1. Gd2Ni2In (Cmmm, #65): DFT-r2SCAN density 8.76 g/cm³, energy above the lowest-energy combination of other phases -22 meV atom⁻¹, atomization energy per atom 4.43 eV/atom, total density of states (TDOS) at EF 0.60 per eV per atom
2. B2 CsCl, spin-unpolarized: DFT-r2SCAN density 3.94 g/cm³, atomization energy per atom 3.23 eV/atom; vs expt.: CsCl (CsCl type, Pm-3m): density = 3.99 g/cm³ (293 K, X-ray density); CsCl (Pm-3m): cohesive energy = 154 kcal/mol (298 K)